Formula	Space group	System	Theory	Result
Al2Ni2Zn(0001) surface	P-3m1	14.6 Å film	hybrid DFT (HSE06)	density of states within about 0.2 eV of the Fermi energy 0.372 states/eV per atom
Ca3Ga3Ge2Rh(10-10) surface	P-62m	11.9 Å film	PET-OMAD-S (machine-learned potential)	surface energy per unit area 0.91 J/m²